MACE-MPA-0 (machine-learned potential) predicts that Mn2Fe3Ni2 (space group I4mm) (-1% biaxial strain in the (110) plane) has a volume per atom of 11.1 Å³ per atom.